Tl₃Fe₄F₁₃ in I4/mmm | r2SCAN (remark: the magnetic order is undecided) | largest atomic magnetic moment 3.67 μ_B | magnetic polarization J 0.00 T | modulus of the electron spin polarization P(E_F) 0.0 % | ferromagnetic stabilization energy relative to the lowest competing magnetic order -2 meV per magnetic atom
SrNi₂Si₂ in I4/mmm, NM calculation | r2SCAN | calculated bandgap energy 0.00 eV
LaGeRuO₆ in P3̄1m | r2SCAN | calculated bandgap energy 1.27 eV
La₂IrBr₂ in P3̄m1 | r2SCAN+rVV10 | mass density 6.76 g/cc | energy relative to competing phases 78 meV atom⁻¹ | cohesive energy of the solid 5.36 eV/atom | density of states at the Fermi energy 0.62 per eV per atom
KSbSe₂ in C2/c | r2SCAN+rVV10 | energy required to release solid Se 0.60 eV/atom | mass fraction released as Se in the first step 24.8 %
CoMn₂F₆ in P4₂/mnm | r2SCAN+U | largest atomic magnetic moment 4.25 μ_B | magnetic polarization J 0.00 T | ferromagnetic stabilization energy relative to the lowest competing magnetic order -21 meV per magnetic atom
LaRh₂Zn₂ in P4/nmm | r2SCAN | cell volume per atom 18.6 Å³/atom
CoSnSb in Pmn2₁ | r2SCAN | mass density 8.24 g/cc | energy relative to competing phases 100 meV atom⁻¹ | cohesive energy of the solid 3.47 eV/atom | density of states at the Fermi energy 0.45 per eV per atom
sodium beryllate in Ibam, temperature: 1200 | PET-MAD | mean linear thermal expansion coefficient from 300 to 1200 K by molecular dynamics with a universal interatomic potential 30.2 ppm/°C | max-to-min spread Δα of the unit-cell axial expansivities between 300 and 1200 K in MD simulations using a universal potential 16.1 ppm/°C
sodium tetrahydroborate in Cc | PBE | cell volume per atom 10.7 Å³/atom
Hg₃Te₂Se in C2 | r2SCAN+rVV10 | mass density 8.80 g/cc | energy relative to competing phases 13 meV atom⁻¹ | cohesive energy of the solid 1.84 eV/atom
NaLiTa2O6 in Immm, ion: Li, by: vacancy | the learned potential PET-MAD (on structures that it relaxed and DFT didn't) | E_m for Li vacancy migration (ML potential) 0.64 eV | Li vacancy migration barrier for 3D diffusion (machine-learning potential) 2.72 eV
CrF2 in P4/nbm | PBE | mass density 2.53 g/cc | energy relative to competing phases 138 meV atom⁻¹ | cohesive energy of the solid 4.36 eV/atom [lab value: CrF2 (P21/c): cohesive energy = 4.75 eV per atom (heats of formation); CrF2 (monoclinic, P21/c): density = 3.79 g/cm³]
Tl₂ReBr₆ in I4/m | r2SCAN+rVV10 | calculated direct band gap 1.75 eV
caesium iodide in P6₃/mmc | PBE | magnetic moment per atom 0.00 μB per atom
KSc(CO₃)₂ in R3̄ | HSE06 | static dielectric constant κ 7.7
NiPdO₂ in R3̄m | PBEsol | largest atomic magnetic moment 0.55 μ_B | magnetic polarization J 0.00 T | modulus of the electron spin polarization P(E_F) 0.0 % | ferromagnetic stabilization energy relative to the lowest competing magnetic order -16 meV per magnetic atom
BaCr₂Se₂ in I4/mmm | r2SCAN | cell volume per atom 23.3 Å³/atom
perovskite CaMoO₃ | r2SCANh | r²SCANh bandgap E_g 1.15 eV | offset of the lowest direct bandgap above the fundamental bandgap with the r2SCANh hybrid functional 0.04 eV
Lu₂ZnP₂S in R3m | r2SCAN+rVV10 | shear modulus μ 52 GPa | Young's modulus E 130 GPa
K₂Ra₂V₃F₁₂ in P3m1 | r2SCAN+U | formation energy per atom -3.35 eV/atom
PrCo₉Si₂ in I4₁/amd | r2SCAN (remark: 4f levels left out) | calculated bandgap energy 0.00 eV
RuBe₃ in P6₃/mmc | r2SCAN | mass density 5.75 g/cc | cohesive energy of the solid 4.75 eV/atom | density of states at the Fermi energy 0.27 per eV per atom
NaLuW2O8 in I-4m2 | r2SCAN | magnetic moment per atom 0.00 μB per atom